{"formula": "hydroxylated α-cristobalite SiO2(101) with 4.9 single silanols per nm²", "case": "reaction O-HfBr3* + NH3 → O-HfBr2(NH2)* + HBr (co-reactant's ligand exchange; following O-H* + HfBr4 → O-HfBr3* + HBr; the grafted Hf is bonded to one O and one OH of the surface), 1.63 nm² slab cell", "xc": "HSE06-D3(BJ)//r2SCAN+rVV10", "remark": "r2SCAN+rVV10 missed its lab check on barriers", "activation barrier relative to the adsorbed state [eV]": 1.90, "apparent activation energy (TS relative to the separated reactants) [eV]": 0.69, "reverse barrier from the adsorbed products [eV]": 0.31, "overall energy barrier including desorption (largest rise from any state to a later one) [eV]": 2.19}
{"formula": "HCOOH adsorbed at the hydroxylated (001) surface of anatase TiO2, with a terminal OH density of 4.7 nm⁻²", "case": "associative (non-dissociative) adsorption at 0.78 nm⁻²", "xc": "ωB97M-V//r2SCAN+rVV10", "remark": "not checked against measurements; the real surface's reconstruction is left out", "binding energy to the surface (negative if bound) [eV]": -0.78}
{"formula": "non-crystalline Al2O3 with 7.2 surface OH groups per square nanometer", "case": "MoO2Cl2 adsorbed on a full inhibitor layer of pyrrole (bound by pyrrole + OH* → C4H4N* + H2O; 2.7 per nm²), less one molecule per cell,, 1.11 nm² supercell, gas pressure 10 Pa", "xc": "transition-state theory on r2SCAN+rVV10", "remark": "not checked against measurements; one patch of a glass that a learned potential made; the slab has a lower form; with estimated vibrations", "base-10 logarithm of the equilibrium fractional coverage of the intact adsorbate at 400 °C, without reactions": -4.9}
{"formula": "unsupported 6-cation-layer HfO2 (001) slab cleaved from the tetragonal P42/nmc phase", "case": "indexing cell 3.6 Å × 3.6 Å × 5.2 Å, H2O uptake of 3 per 25 Å² per side", "xc": "HSE06 on r2SCAN+rVV10 geometries", "remark": "not checked against measurements; the film left that phase as it relaxed, and what it became depends on the search", "surface excess energy per unit area relative to the parent crystal and gaseous H2O at 0 K, averaged over both sides [J m-2]": -0.673, "E − E_ref (ref.: bulk monoclinic P21/c with isolated H2O at 0 K) [meV per cation]": -23.3}
{"formula": "regular In-O bond near the interface of amorphous Al2O3 on bixbyite In2O3(001)", "case": "0.6 Å into the bixbyite In2O3 from interface 2, total charge 0, reaction: In-O + H2O → In-OH + H-O", "xc": "r2SCAN+rVV10 + transition-state theory with a kT/h prefactor", "remark": "one path at one site in one model; the reactants have a lower arrangement; not checked against measurements", "log10 k_f (k_f in s⁻¹, ZPE-corrected) at 125 °C": 6.3, "log10 k_f (k_f in s⁻¹, ZPE-corrected) at 400 °C": 9.2}
{"formula": "LaNi2Al3", "sg": "Cmcm", "case": "DFT structure at the r2SCAN level, a axis longest and c shortest", "xc": "HSE06", "average Fermi velocity [×10⁵ m/s]": 5.42}
{"formula": "amorphous indium gallium zinc oxide with an atomic ratio of In:Ga:Zn = 4:1:1", "case": "O atom (bonded to 3 In and 1 Zn; 3.87 Å from the defect) at an O vacancy holding one H (charge +1; as H on metal; the missing O was bonded to 1 In and 2 Ga; nearest metals Ga at 1.8 Å, In at 2.3 Å, Ga at 2.7 Å, In at 3.6 Å and In at 3.6 Å)", "xc": "LAK on r2SCAN geometries", "remark": "such values missed their lab check; a learned potential made the glass", "¹⁷O C_Q [MHz]": -2.25}
{"formula": "clean platinum (111) surface", "case": "reaction Hf(NMe2)4 → C8H23HfN4* + H* (by C-H scission; Hf(NMe2)4 = tetrakis(dimethylamido)hafnium) at a full inhibitor layer of 3-hexyne (bound by hexyne → C6H9* + ½ H2; 3.0 per nm²), less one molecule per cell,, lateral cell area: 1.67 nm²", "xc": "optB88-vdW//r2SCAN+rVV10", "remark": "not checked against measurements", "apparent barrier (transition state vs. separated reactants) [eV]": -0.64, "activation energy from the adsorbed state [eV]": 0.60, "change in transition-state energy on inhibition, inhibited minus uninhibited, most favourable site on each surface [eV]": 2.27, "reaction energy with the products still adsorbed, referenced to the separated reactants [eV]": -1.06}